[HLE16] kyanite (Al2O5Si), silicon-site indium (site 1 of 2), sublattice concentration 1/4: total spin moment per cell = 1 μB, maximum local spin moment = 0.480 μB
[LDA] LaPd2Sc [P4/mmm, #123], (110) face, 4.8 Å thin film (remark: doubtful: it includes the strain energy of another functional's geometry): specific surface energy = 1.02 J/m2
[r2SCAN] K2BF6 [Cm], O substituting for F (site 4 of 4), 16.7% O: avg. dopant–NN distance = 1.495 Å, volume change per atom = 2.373 %
[LDA] La2Y2Zn3Ga [R3m] (remark: doubtful: it includes the strain energy of another functional's geometry): alloy formation enthalpy from the R-3m parent compounds La4Zn3Ga and Y4Zn3Ga = 28.86 meV/atom
[r2SCAN] BiLaO4 [P2_1/c, #14]: a-axis lattice constant = 7.946 Å, lattice parameter b = 5.706 Å, unit-cell edge length c = 8.002 Å, β angle of the conventional unit cell = 99.06 degrees
[PBEsol] Hf2S3Se [P2_1/m, #11], neutral hydrogen interstitial, 24-atom supercell, referenced to the pure elements (remark: doubtful: it includes the strain energy of another functional's geometry): ΔEf = 0.63 eV
[r²SCAN+rVV10] BaRuO4 [P21/c]: formation energy per atom = -1.83 eV atom⁻¹
[HSE06] Ag3S3Te [P2_1/m, #11] (remark: doubtful: it includes the strain energy of another functional's geometry): formation energy per atom = 0.02 eV atom⁻¹
[PBEsol] Cl5Fr2OTa [I4mm, #107], (100) face, 10.6 Å thin film: specific surface energy = 0.09 J/m2
[PBEsol] AuGaHf4N2 [P-6m2, #187], gallium-site germanium, sublattice concentration 1/4: density of electronic states g(E) within roughly 0.4 eV on either side of the Fermi level = 0.370 states/eV per atom
[PET-OMat-S (machine-learned potential)] In2S2Se2Zn [Cmm2, #35]: aggregate shear-wave velocity VS = 2.083 km/s, Debye temperature ΘD from the average sound velocity = 231.4 K
[GAM] TaPtNiCu [I-4m2]: theoretical Eg = 0.00 eV
[LDA] RhZn4Zr5 [P4/mmm, #123], (110) face, 9.4 Å thin film: electron work function = 3.72 eV
[PBEsol] Cd2HgO3 [R-3m, #166], (11-20) face, 6.8 Å thin film: specific surface energy = 0.65 J/m2
[PBEsol] Hf2TaSSe5, neutral S-on-Se antisite (site 2 of 5) in a sheet, 27-atom cell: electron work function = 4.94 eV
[HSE06] HfMgSc [P4/nmm, #129], (100) face, 6.3 Å thin film (remark: doubtful): density of electronic states g(E) within roughly 0.2 eV on either side of the Fermi level = 0.893 states/eV per atom
[HISS] RuV, (110) slab, ≈13-Å-thick layer: theoretical Eg = 0.00 eV
[GW (G₀W₀@r²SCAN)] KNaS [P4/nmm, #129]: theoretical width of the largest electronic gap close to EF = 4.423 eV, theoretical energy separation between the highest filled and lowest empty states = 4.423 eV
[HSE06] Au3CaSn3 [P2_1/m, #11], (010) face, 4.7 Å thin film: theoretical Eg = 0.00 eV
[LDA] AlBaGe [P-6m2, #187], neutral barium vacancy, 24-atom supercell, referenced to the pure elements (remark: doubtful: it includes the strain energy of another functional's geometry): ΔEf = 3.13 eV
[BLYP] AlInSe2 [C2/c, #15], (010) face, 12.1 Å thin film: conduction band minimum below the vacuum level = 4.66 eV
[TM] In3IrRhTi3 [P-6, #174], neutral rhodium antisite on the indium site, 24-atom simulation cell: density of electronic states g(E) within roughly 0.4 eV on either side of the Fermi level = 0.645 states/eV per atom
[PBEsol+SOC] Ce2Ni2Sn [Immm, #71], (010) face, 11.5 Å thin film: specific surface energy = 1.27 J/m2
[r²SCAN+D3(BJ)] BaMgPdZn [R3m, #160], magnesium-site calcium, sublattice concentration 1/8: ΔE_sub = 0.46 eV